amorphous GaZnO_x (Ga/Zn = 2/1), Ga atom (neighbours O at 1.83, 1.84 and 1.87 Å; nearest metal Ga at 2.71 Å; 1.72 Å from the defect) with the most spin in its sphere at an O vacancy (charge +1; the missing O was bonded to 2 Ga and 1 Zn; nearest metals Ga at 1.7 Å, Ga at 1.7 Å, Zn at 2.1 Å, Zn at 3.6 Å and Zn at 3.8 Å) / r2SCAN (remark: not checked against measurements; a learned potential made the glass; this method's Ga and In couplings were 30 to 70% too small in two measured radicals; the isotropic part lacks core polarization; this form is never the stable one in HSE06) / a_iso for ⁶⁹Ga: 1193 MHz / ⁶⁹Ga principal HFCC (smallest in magnitude): 1134 MHz / gallium-69 principal hyperfine parameter A of intermediate magnitude: 1137 MHz / gallium-69 principal hyperfine parameter A of largest magnitude: 1309 MHz
a-In–Ga–Zn–O with cation ratio In:Ga:Zn = 1:4:1, Ga atom (neighbours O at 1.82, 1.84, 1.84 and 1.84 Å; nearest metal In at 2.97 Å; 4.52 Å from the defect) at an O vacancy (charge +1; the missing O was bonded to 2 Ga and 1 Zn; nearest metals Ga at 1.7 Å, Zn at 1.7 Å, Ga at 2.9 Å, Ga at 3.1 Å and Ga at 3.3 Å) / LAK on r2SCAN geometries (remark: not checked against measurements; a learned potential made the glass; the isotropic part lacks core polarization; this form is never the stable one in HSE06) / a_iso for ⁶⁹Ga: 63.6 MHz / ⁶⁹Ga principal HFCC (smallest in magnitude): 61.0 MHz / gallium-69 principal hyperfine parameter A of intermediate magnitude: 61.4 MHz / gallium-69 principal hyperfine parameter A of largest magnitude: 68.5 MHz